## Y$_{2}$Se$_{3}$ (No. 70), (001) face, YSe$_{2}$ termination above Y$_{2}$Se$_{2}$
r2SCAN+rVV10 results
out-of-plane displacement of outer selenium atoms (positive away from the slab centre): 0.06 Å
out-of-plane displacement of outer yttrium atoms (positive away from the slab centre): -0.23 Å

## SrAl$_{2}$SiO$_{3}$N$_{2}$ (No. 19), (010) face, Sr termination above N (out of AlN), Al (out of AlN) and O
r2SCAN results
surface energy σ: 2.2 J/m²

## ZnGa2O4 (Imma), Ga on Zn's site, in the growth that favours it most
r2SCAN with HSE06 band edges results
E$_{form}$ at the VBM (q = +1): -3.09 eV
E$_{form}$ at the VBM (q = 0): 0.25 eV

## Bi2S6O21 (P-1), (100) surface, ending in 2 O (out of SO2) over O (out of SO), O, S (out of SO), S (out of SO2) and 2 O
r2SCAN results
out-of-plane displacement of outer oxygen atoms (positive away from the slab centre): 0.11 Å

## Ti$_{3}$B$_{2}$ (No. 127), (110) face, 2 Ti termination above Ti
r2SCAN results
E$_{vac}$ − E$_{F}$: 3.2 eV

## Y$_{6}$MoO$_{12}$ (No. 148), Mo$_{i}$ defect
HSE06 results
300 K emission peak width (FWHM) for capture of a CBM electron by the +6 charge state: 0.71 eV

## Y$_{2}$BiO$_{5}$ (No. 14), (102) face, a half-occupied layer of Y termination above YBi
r2SCAN results
E$_{vac}$ − E$_{F}$: 3.3 eV

## Nb3Ru5B2 (P4/mbm), (100) surface, ending in Nb over Ru and, on the other side, ending in B over Ru
r2SCAN results
average surface energy: 2.99 J/m²
average tensile surface stress (τ$_{11}$ + τ$_{22}$)/2: 2.5 N/m

## YbMn$_{2}$Si$_{2}$ (No. 139)
r2SCAN results
closest Si–Si contact distance: 2.38 Å
minimum Mn–Si interatomic distance: 2.45 Å
minimum Yb–Si interatomic distance: 3.07 Å

## GaS (P-6m2), F on S's site, site 2i at 2/3 1/3 0.15
r2SCAN+rVV10 with HSE06 band edges results
charge-state transition level (1+/0) referenced to the VBM: 1.18 eV
charge-state transition level (1+/0) under the CBM: 1.22 eV
charge-state transition level (0/1−) referenced to the VBM: 1.33 eV
charge-state transition level (0/1−) under the CBM: 1.07 eV

## RbTaOBr$_{4}$ (No. 5)
r2SCAN+rVV10 results
monolayer thickness t (top to bottom atomic plane): 3.63 Å
center-to-center distance between adjacent layers in the bulk: 6.28 Å
d$_{min}$ (interlayer, atom to atom): 3.71 Å

## Hf2TiIr2In3 (Amm2), (031) surface, ending in half a plane of In over Ir
r2SCAN results
E$_{vac}$ − E$_{F}$: 4.6 eV